First-principles data

Formula  Case  Functional  Remark  Result
2×1-reconstructed Si(001) with unrebonded SB steps, otherwise H-terminated  reaction SiH2CH3* + H* → SiH2* + CH4(g) (elimination from an adsorbed fragment; the group's CH3 leaves with the other site's H) at two neighbouring atoms of a step's edge (Si-SiH2CH3 and Si-H), 4.73 nm² simulation cell  transition-state theory on HSE06-D3(BJ)//r2SCAN+rVV10 with a ωB97M-V cluster correction  not checked against measurements  lg(k/s⁻¹) at 400 °C -10.1; lg(k/s⁻¹) at 600 °C -4.8; lg(k/s⁻¹) at 800 °C -1.6; lg(k/s⁻¹) at 1000 °C 0.7
H-passivated Si(001)-2×1  reaction GeCl2(g) + H* → GeHCl2* (insertion in a surface bond) at a surface Ge atom next to Ge, computational cell spanning 2.36 nm^2  transition-state theory on HSE06-D3(BJ)//r2SCAN+rVV10 with a ωB97M-V cluster correction  not checked against measurements  log10 of the rate constant (s⁻¹) for reaction from the adsorbed state at 800 °C 6.5; log10 of the rate constant (s⁻¹) for reaction from the adsorbed state at 1000 °C 7.5
α-cristobalite SiO₂(101) slab terminated by 4.9 single Si–OH groups per nm² of surface  etch step (*NH)(*O)2SiF + HF(g) + NH3(g) → (*NH)(*O)SiF2 + *OH + NH3(g) (HF breaking the Si-O back bond, with NH3 as the proton's relay; NH in place of one of the site's O neighbours), lateral cell size: 1.63 nm²  transition-state theory on HSE06-D3(BJ)//r2SCAN+rVV10  r2SCAN+rVV10 missed its lab check on barriers; a barrierless path may exist; a lower adsorbed state, with the proton already passed, may exist; the products lie above the transition state; the saddle may be that of another motion  log10 of the rate constant in s⁻¹ for reaction from the adsorbed state at 25 °C -8.0; log10 of the rate constant in s⁻¹ for reaction from the adsorbed state at 250 °C 0.8; log10 of the rate constant in s⁻¹ for reaction from the adsorbed state at 600 °C 5.5